Calculated properties

Task: estimate the r2SCAN, initial state alone result for triclinic ZnTiH2Se4 (P-1, triclinic) (element: Se).
Answer: mean initial-state E_B(Se 3d5/2) 53.04 eV and maximum Se 3d5/2 BE difference between sites (initial-state estimate) 1.52 eV